Task: estimate the LDA result for Be4Se3O in P-43m.
Answer: volume 14 Å^3/atom